DFT results

LiCuTi4S8 [F-43m] by r²SCAN (remark: doubtful: it includes the strain energy of another functional's geometry) -> heat of formation -1.49 eV atom⁻¹
trigonal CaCd₂P₂ [P3̄m1, No. 164], 1.5 GPa by PBE+D3 -> hole effective mass (harmonic mean over directions) 0.193 m_e
monoclinic Co₂PtNiGe₈ [C2/m, No. 12] by r²SCAN -> heat of formation -0.13 eV atom⁻¹
tetragonal CrN [I4/mmm, No. 139], 10 GPa by PBEsol (remark: doubtful) -> density of states within about 0.4 eV of the Fermi energy 0.659 states/eV per atom